| crystal | space group | system | method | result |
|---|---|---|---|---|
| HCoOCl | P63mc | parallel magnetic moments | MN15-L | largest single-site spin moment (m_max) 2.760 μB |
| schreibersite (NiFe2P) | - | - | GGA-PBE | largest single-site spin moment (m_max) 2.270 μB |
| Mn2Mg2S3Se | Cm | - | M06-2X | largest single-site spin moment (m_max) 4.551 μB |
| OsCl2F6 | R-3 | - | HSE12 | largest single-site spin moment (m_max) 2.279 μB |
| NiBa2P2 | I4/mmm | under 3 GPa | HSE | largest single-site spin moment (m_max) 1.149 μB |
| La2MnZnAs2S2 | P-4m2 | +0.5% biaxial strain in the (100) plane | GGA-PBEsol | largest single-site spin moment (m_max) 3.656 μB; energy difference ΔE with respect to the unstrained lattice 0.163 meV/atom; average in-plane normal stress (+ tensile, − compressive) 0.360 GPa |
| RbH3Cu2S2O10 | C2/m | in the KH3Cu2S2O10 lattice | B3PW91 | largest single-site spin moment (m_max) 0.752 μB |
| C10H6Cl2CuI4N2 | P-1 | - | rVV10 | largest single-site spin moment (m_max) 0.511 μB |
| NiCO5 | P1 | parallel magnetic moments | PBE0 | largest single-site spin moment (m_max) 1.619 μB |
| Li3CuF6 | R3 | on the lattice of Li3AgF6 | MVS | largest single-site spin moment (m_max) 1.164 μB |
| Mg2MnWO6 | P21/c | - | AK13 | largest single-site spin moment (m_max) 4.481 μB |
| In2MoNaF6 | P4/mmm | ordered P4/mmm structure with 33% unlike-atom pairs | r²SCAN | largest single-site spin moment (m_max) 2.583 μB; configurational energy (Fm-3m ordering taken as zero) 58.95 meV/atom |